{"formula": "sellaite (MgF2)", "case": "(001) face, film thickness 13.8 Å", "xc": "PBEsol", "surface formation energy [J/m2]": 1.03}
{"formula": "Pd2Ge3", "sg": "No. 62", "xc": "PBEsol", "electronic density of states near the Fermi level (within about 0.4 eV) [states/eV per atom]": 0.243, "Voigt–Reuss–Hill shear modulus [GPa]": 53.32, "Hill Young's modulus EH [GPa]": 139.2, "νH": 0.305}